{"formula": "tetragonal NaAuRe2O8", "sg": "I-4", "case": "under 3 GPa pressure", "xc": "BLYP", "calculated smallest valence-to-conduction band gap at the same k-point [eV]": 1.156}
{"formula": "monoclinic Ge2SiN4", "sg": "Cc", "case": "under biaxial strain of +3% in the (100) plane", "xc": "HSE06@PBE", "calculated smallest valence-to-conduction band gap at the same k-point [eV]": 3.643}